| crystal | case | method | site-projected magnetic moment of the F (atomic spheres) at 67.16 fs [μB] |
|---|---|---|---|
| fluorinated α-Al2O3(0001), with 15.3 bridging F per nm² | recoil ejection of F from the surface, kick 50° from the outward normal at a random open azimuth to the F atom, which has 2 F-Al bonds to the surface and is outermost, 1.37 nm² cell at 0 K, one trajectory after a recoil of 13.18 eV | r2SCAN molecular dynamics | 0.39 |